bare Ru(0001) surface, tris(acetylacetonato)iridium adsorbed on a full inhibitor layer of (dimethylamino)trimethylsilane (bound by SiMe3(NMe2) → SiC5H14N* + ½ H2; 1.9 per nm²), surface cell area 1.57 nm²
functional: r2SCAN+rVV10
d(C_mol···H_inh), shortest: 2.58 Å
precursor Ir height above the top non-hydrogen atom of the undisturbed layer: 2.4 Å
net Bader charge of the adsorbed molecule: -0.01 e